## CuAu-ordered copper gallium diselenide
SevenNet-l3i5 (machine-learned potential) results
energy of formation: -0.48 eV/atom
experiment: CuGaSe2 (I-42d): formation enthalpy -316.6 kJ/mol

## orthorhombic Al₂GaN₄Sc (space group Cmmm, orthorhombic), uniaxially strained by -0.75% along [100]
B1WC results
theoretical band gap: 3.40 eV

## hexagonal AsIrSr (space group P6₃/mmc, hexagonal)
GAM results
remark: without LO-TO splitting
top optical phonon: 199 cm-1

## FeNi2Te4 (space group C2/m), +3% biaxial strain in the (001) plane
CHGNet 0.3.0 (machine-learned potential) results
remark: without LO-TO splitting
top optical phonon: 190 cm-1

## Sc4InAl (space group P-6m2)
WC results
density of states within about 0.2 eV of the Fermi level: 1.385 states/eV per atom

## Mg2Zr2Ag (space group I4/mmm)
DFT-r2SCAN results
density of states within about 0.2 eV of the Fermi level: 0.584 states/eV per atom

## tetragonal HfSnV (space group I4/mmm, tetragonal)
rev-vdW-DF2 results
energy of formation: -0.08 eV/atom

## cubic Cu₃NaS₄Ti (space group P4̄3m, cubic)
PET-OMat-S (machine-learned potential) results
volume: 20.0 Å³/atom